Calculated properties

gaseous Mo(PF3)2⁻, doublet, anion of: bis(trifluorophosphine)molybdenum by ωB97X-D3(BJ) => zero-point energy 0.550 eV
gaseous Al(NH3), name: amminealuminium by ωB97X-D3(BJ) (remark: a structure keeps a stray imaginary mode) => zero-point energy 0.971 eV, maximum harmonic vibrational wavenumber 3616 cm-1
gaseous Rh(MeCp)(CO)⁺, doublet, cation of: carbonyl(methylcyclopentadienyl)rhodium by ωB97X-D3(BJ) => zero-point energy 3.287 eV
gaseous In(O2CH), name: (formato)indium by ωB97X-D3(BJ) => zero-point energy 0.620 eV, minimum harmonic frequency ω_min 172 cm-1, maximum harmonic vibrational wavenumber 3031 cm-1
gaseous H2O2, name: hydrogen peroxide by ωB97X-D3(BJ) => zero-point energy 0.735 eV
gaseous SiCl3(NHtBu)⁻, doublet, anion of: (tert-butylamino)trichlorosilane by ωB97X-D3(BJ) => zero-point energy 3.906 eV
gaseous Si(iPr)Cl3, name: trichloro(isopropyl)silane by ωB97X-D3(BJ) => zero-point energy 2.738 eV
gaseous P(OH)⁺, doublet, cation of: hydroxophosphorus by ωB97X-D3(BJ) => zero-point energy 0.345 eV
gaseous IrCp(CO)⁺, doublet, cation of: carbonyl(cyclopentadienyl)iridium by ωB97X-D3(BJ) => zero-point energy 2.541 eV
gaseous Pb(OH)2⁺, doublet, cation of: dihydroxolead by ωB97X-D3(BJ) => zero-point energy 0.667 eV, minimum harmonic frequency ω_min 240 cm-1, maximum harmonic vibrational wavenumber 3799 cm-1
gaseous Se(NH2)⁻, singlet, anion of: amidoselenium by ωB97X-D3(BJ) => zero-point energy 0.689 eV
gaseous SiCl2(OH), name: dichloro(hydroxo)silicon by ωB97X-D3(BJ) => zero-point energy 0.474 eV, minimum harmonic frequency ω_min 158 cm-1, maximum harmonic vibrational wavenumber 3903 cm-1
gaseous BMe2, name: dimethylboron by ωB97X-D3(BJ) => zero-point energy 2.020 eV
gaseous SnMeI⁻, doublet, anion of: iodo(methyl)tin by ωB97X-D3(BJ) => zero-point energy 0.961 eV, minimum harmonic frequency ω_min 116 cm-1, maximum harmonic vibrational wavenumber 3126 cm-1
gaseous Ni(OMe), name: methoxonickel by ωB97X-D3(BJ) => zero-point energy 1.107 eV, minimum harmonic frequency ω_min 65 cm-1, maximum harmonic vibrational wavenumber 3047 cm-1
gaseous ZrCl4(PMe3), name: tetrachloro(trimethylphosphine)zirconium by ωB97X-D3(BJ) => zero-point energy 3.286 eV
gaseous TiMeF⁺, doublet, cation of: fluoro(methyl)titanium by ωB97X-D3(BJ) => zero-point energy 0.976 eV, minimum harmonic frequency ω_min 97 cm-1, maximum harmonic vibrational wavenumber 3140 cm-1
gaseous Bi(OtBu)3, name: tris(tert-butoxo)bismuth by ωB97X-D3(BJ) => zero-point energy 10.307 eV
gaseous C6H5Cl, name: chlorobenzene by ωB97X-D3(BJ) => zero-point energy 2.502 eV
gaseous SiCl(NHMe)⁺, doublet, cation of: chloro(methylamido)silicon by ωB97X-D3(BJ) => zero-point energy 1.565 eV, minimum harmonic frequency ω_min 135 cm-1, maximum harmonic vibrational wavenumber 3572 cm-1
gaseous Cu(OAc)2⁺, singlet, cation of: bis(acetato)copper by ωB97X-D3(BJ) => zero-point energy 2.837 eV
gaseous Mo(NtBu)(NMe2)2⁻, doublet, anion of: (tert-butylimido)bis(dimethylamido)molybdenum by ωB97X-D3(BJ) => zero-point energy 7.829 eV
gaseous WS⁺, quartet, cation of: tungsten monosulfide by ωB97X-D3(BJ) => zero-point energy 0.039 eV, vibrational constant ωe 624 cm-1
gaseous SnCl2(OH2)⁺, doublet, cation of: aquadichlorotin by ωB97X-D3(BJ) => zero-point energy 0.725 eV, minimum harmonic frequency ω_min 82 cm-1, maximum harmonic vibrational wavenumber 3846 cm-1
gaseous Zn(allyl)2⁺, doublet, cation of: bis(allyl)zinc by ωB97X-D3(BJ) => zero-point energy 3.806 eV
gaseous SiEt(NMe2)3⁺, doublet, cation of: tris(dimethylamino)(ethyl)silane by ωB97X-D3(BJ) => zero-point energy 8.616 eV
gaseous BF2Cl, name: chlorodifluoroborane by ωB97X-D3(BJ) => zero-point energy 0.296 eV
gaseous GeH3(SiH3), name: (silyl)germane by ωB97X-D3(BJ) => zero-point energy 1.313 eV, minimum harmonic frequency ω_min 124 cm-1, maximum harmonic vibrational wavenumber 2252 cm-1
gaseous ReOF, name: fluorooxorhenium by ωB97X-D3(BJ) => zero-point energy 0.122 eV
gaseous SiF3(NEtMe), name: (ethylmethylamino)trifluorosilane by ωB97X-D3(BJ) => zero-point energy 3.317 eV
gaseous TeOBr⁻, singlet, anion of: bromooxotellurium by ωB97X-D3(BJ) (remark: a ground state's spin is unsure) => zero-point energy 0.071 eV
gaseous RuFCl⁻, quartet, anion of: chlorofluororuthenium by ωB97X-D3(BJ) => zero-point energy 0.064 eV